formula	case	method	remark	result
(101) surface of α-cristobalite SiO2 with 4.9 Q³ silanols/nm²	band of the Si-O stretch of OH bonded to Si (mixed with the bend of OH bonded to Si; motion of the slab's own bonds; 5 modes per cell) at the reacting site before the step O-H* + Hf(NEtMe)4 → O-Hf(NEtMe)3* + HNEtMe, lateral cell size 1.6 nm²	rev-vdW-DF2	not checked against measurements	IR intensity per cell from the dynamic dipole normal to the surface 320 km/mol
β-Si3N4(0001) with 6.0 NH2/nm² and 6.0 NH/nm²	band of the bend of NH bonded to Hf and N (mixed with the twist of NH2 bonded to Hf and N; one mode per cell) at the reacting site after the step N-HfCl3* + N2H4 → N-HfCl2(NHNH2)* + HCl (earlier: HfCl4 binds at N-H and loses Cl as HCl), lateral cell size 1.5 nm²	PBEsol	not checked against measurements; the product may have lower forms	IR intensity per cell from the dynamic dipole normal to the surface 2.0 km/mol
Si(111) with each topmost Si atom capped by a single OH group	band of the O-H stretch of weakly hydrogen-bonded OH bonded to Si (one mode per cell) at the reacting site after the step O-H* + MoO2Cl2 → O-MoO2Cl* + HCl, lateral cell size 1.2 nm²	PBEsol	not checked against measurements; an idealized termination; the product may have lower forms	IR intensity per cell from the dynamic dipole normal to the surface 53 km/mol
bare W(110)	band of the C-H stretch of CH bonded to two C and three W (one mode per cell) at the reacting site after the step RuCp2 → Ru(C5H5)* + C5H5*, 1.1 nm² cell	PBEsol	not checked against measurements; the product may have lower forms	IR intensity per cell from the dynamic dipole normal to the surface 0.2 km/mol
bare Ru(0001)	band of the bend of CH bonded to two C, Pt and Ru (mixed with the twist of CH2 bonded to C and Ru; the 3rd highest in wavenumber of 8 such; one mode per cell) at the reacting site after the step Pt(MeCp)Me3 → C9H15Pt* + H* (Pt(MeCp)Me3 dissociates at a C-H bond of the ring's methyl), 1.0 nm² cell	rev-vdW-DF2	not checked against measurements; the product may have lower forms	IR intensity per cell from the dynamic dipole normal to the surface 0.0 km/mol
clean Au(111)	band of the rock of CH3 bonded to N (the 3rd highest in wavenumber of 4 such; one mode per cell) at the reacting site after the step SiMe3(NMe2) → SiMe3* + NMe2*, lateral cell size 1.2 nm²	rev-vdW-DF2	not checked against measurements; the real surface's full reconstruction is left out; the product may have lower forms	IR intensity per cell from the dynamic dipole normal to the surface 0.0 km/mol
amorphous InGaZnO4 with a surface OH density of 6.9 nm⁻²	band of the skeletal bend at O bonded to Al, C and Ga (mixed with the Al-O stretch of O bonded to Al, C and Ga; one mode per cell) at the reacting site before the step O-AlMe(OiPr)* + H2O → O-Al(OH)(OiPr)* + CH4 (earlier: AlMe2(OiPr) monomer binds at O-H and loses Me as CH4), lateral cell size 1.2 nm²	r2SCAN+rVV10	not checked against measurements; one small patch, and a learned potential made the glass	IR intensity per cell from the dynamic dipole normal to the surface 0.0 km/mol
clean Ir(111)	band of the C-C stretch of CH3 bonded to C (2 modes per cell) at the reacting site after the step ZnEt2 → ZnEt* + Et*, lateral cell size 1.0 nm²	PBEsol	not checked against measurements; the product may have lower forms	IR intensity per cell from the dynamic dipole normal to the surface 5.5 km/mol
bare Mo(110)	band of the in-plane vibration of H bonded to three Mo (the highest in wavenumber of 3 such; 2 modes per cell) at the reacting site after the step SiH2* → SiH* + H* (earlier: SiH4 dissociates at its bond to H, then the fragment gives H to the face), 1.1 nm² cell	r2SCAN+rVV10	not checked against measurements; the product may have lower forms	IR intensity per cell from the dynamic dipole normal to the surface 0.3 km/mol
hydroxylated m-HfO2(-111) with 2.3 terminal and 2.3 bridging OH groups per nm²	band of the antisymmetric Hf-O stretch of O bonded to four Hf (mixed with the Hf-O stretch of OH bonded to two Hf; one mode per cell) at the reacting site after the step O-HfCl3* + H2O → O-HfCl2(OH)* + HCl (earlier: HfCl4 binds at O-H and loses Cl as HCl), lateral cell size 1.3 nm²	rev-vdW-DF2	not checked against measurements; the product may have lower forms; less sure, as it couples to atoms that were held	IR intensity per cell from the dynamic dipole normal to the surface 0.1 km/mol
Ge(110) with adsorbed H covering the rest of the surface	band of the Ge-H stretch of GeH bonded to three Ge (one mode per cell) beside the reacting site before the step AsH3(g) → AsH2* + H* (at two bonded surface atoms (bare Ge and bare Ge)), lateral cell size 1.4 nm²	rev-vdW-DF2	not checked against measurements	IR intensity per cell from the dynamic dipole normal to the surface 15 km/mol
hydroxylated α-Al2O3(0001), with 15.3 bridging OH per nm²	band of the antisymmetric Al-O stretch of O bonded to three Al (one mode per cell) at the reacting site after the step O-SiMe3* + Al2Me6 → O-Al2Me5* + SiMe4 (earlier: SiMe3(NMe2) binds at O-H and loses NMe2 as HNMe2), 1.4 nm² cell	rev-vdW-DF2	not checked against measurements; the product may have lower forms	IR intensity per cell from the dynamic dipole normal to the surface 31 km/mol
AlN(10-10) slab with a single H adsorbed on every top-layer N and a single NH2 on every top-layer Al	band of the rock of NH2 bonded to Al (mixed with the Al-N stretch of NH2 bonded to Al; 2 modes per cell) at the reacting site after the step N-H* + MoO2Cl2 → N-MoO2Cl* + HCl, lateral cell size 0.9 nm²	PBEsol	not checked against measurements; the product may have lower forms; rough, from few k-points	infrared intensity per cell, sum of the two in-plane polarizations 220 km/mol
otherwise H-terminated Si0.75Ge0.25(001)-(2×1)	band of the antisymmetric Si-H stretch of SiH3 bonded to Si (4 modes per cell) at the reacting site after the step Si2H6(g) → SiH3* + SiH3* (at the two atoms of one dimer (bare Si and bare Si)), lateral cell size 2.4 nm²	PBEsol	not checked against measurements; the product may have lower forms; rough, from few k-points	infrared intensity per cell, sum of the two in-plane polarizations 340 km/mol
TiN(111) with a full layer of O on the sites of the next N layer and H on one O in three	band of the bend of OH bonded to three Ti (6 modes per cell) at the reacting site before the step O-H* + MoO2Cl2 → O-MoO2Cl* + HCl, lateral cell size 0.9 nm²	rev-vdW-DF2	not checked against measurements; an idealized termination; less sure, as it couples to atoms that were held	IR intensity per cell from the dynamic dipole normal to the surface 0.3 km/mol